When Sr2SnO2SeS (space group Cm) (-1% biaxial strain in the (100) plane) is calculated with r2SCAN (remark: without LO-TO splitting), the highest zone-center phonon is 594 cm⁻¹.
When TaAu3Se4 (space group P-43m, no. 215) is calculated with PET-OMAD-S (machine-learned potential) (remark: without LO-TO splitting), the highest zone-center phonon is 240 cm⁻¹.
We ran HISS on SnIn2CaO6 (space group R3, no. 146) (12 GPa) (remark: without LO-TO splitting) and found that its highest zone-center phonon is 716 cm⁻¹.
We ran HSE06 on GaRh2Ta (space group I4/mmm, no. 139) (remark: without LO-TO splitting) and found that its highest zone-center phonon is 233 cm⁻¹.
We ran GFN1-xTB (tight binding) on Al3BP3As (space group Pmm2, no. 25) (remark: without LO-TO splitting) and found that its highest zone-center phonon is 548 cm⁻¹.
When ordered Cd0.6Mg0.4S0.6Se0.4 (space group R3m, no. 160) is calculated with PBEsol (remark: without LO-TO splitting), the highest zone-center phonon is 377 cm⁻¹.
We ran PBEsol on ordered Ga0.5Al0.5N (space group R-3m, no. 166) (remark: without LO-TO splitting) and found that its highest zone-center phonon is 683 cm⁻¹.
We ran r2SCAN+D3(BJ) on C2H3AuClN (space group P2_1/m, no. 11) (remark: without LO-TO splitting) and found that its highest zone-center phonon is 3117 cm⁻¹.
When La3O4At (space group P4/mmm, no. 123) is calculated with r2SCAN+D3(BJ)-ATM (remark: without LO-TO splitting), the highest zone-center phonon is 513 cm⁻¹.
When Al3Ga2Sb2As3 (space group Cm) (+1% biaxial strain in the (001) plane, other dimensions held) is calculated with PET-OMAD-S (machine-learned potential) (remark: without LO-TO splitting), the highest zone-center phonon is 336 cm⁻¹.
We ran BLYP on PbRhTiLi (space group F-43m, no. 216) (in the unit cell of LiZrRhPb) (remark: without LO-TO splitting) and found that its highest zone-center phonon is 299 cm⁻¹.
When NbNi3 (space group Pm-3m) is calculated with LDA (remark: without LO-TO splitting), the highest zone-center phonon is 253 cm⁻¹.
We ran PBEsol on AlCoO3 (space group R-3, no. 148) (remark: without LO-TO splitting) and found that its highest zone-center phonon is 719 cm⁻¹.
When HfSiGe2O8 (space group Pmmm, no. 47) is calculated with PET-MAD-S 1.6 (machine-learned potential) (remark: without LO-TO splitting), the highest zone-center phonon is 935 cm⁻¹.
When ZnPdPtZr (space group Imm2, no. 44) (in the unit cell of ZrPtNiZn) is calculated with PBEsol (remark: without LO-TO splitting), the highest zone-center phonon is 217 cm⁻¹.
We ran rev-vdW-DF2 on In2CuAgTe4 (space group I-42m, no. 121) (remark: without LO-TO splitting) and found that its highest zone-center phonon is 169 cm⁻¹.